Q: What does r2SCAN+rVV10 give for the (130) face of CsLaZnTe3 (space group Cmcm)?
A: The surface formation energy is 0.33 J m⁻².

Task: estimate the r2SCAN+rVV10 result for the (133) face of Pb4Sn11MoTe16 (space group I4/mmm).
Answer: surface formation energy 0.40 J m⁻²

Task: estimate the r2SCAN+U result for the (100) surface of ZnMnSi2O6 (space group C2/c).
Answer: surface formation energy 1.00 J m⁻²

Task: estimate the r2SCAN result for the (213) face of Ti3Mn2Rh (space group P4/mmm).
Answer: surface formation energy 2.38 J m⁻²